Computed values

Q: What does HSE06 ΔSCF on r2SCAN+rVV10 geometries give for a surface Hf atom (bonded to 6 O, and to N of the adsorbate; 1.5 Å below the adsorbate-free surface's top heavy atom) beside the adsorbed product of the step O-H* + Ta(NMe2)5 → O-Ta(NMe2)4* + HNMe2 on hydroxylated monoclinic HfO2(-111), with 2.3 terminal OH and 2.3 bridging OH per nm² (coverage 0.76 per nm²) (remark: its lab check passed, but had no case like this; the product may have lower forms; less sure for a transition metal in a compound)?
A: The Hf 4f7/2 binding energy shift relative to the substrate peak is 0.03 eV.